First-principles data

PBE predicts that KLaSn2O6 (I-42m) has an E_form of -2.09 eV per atom.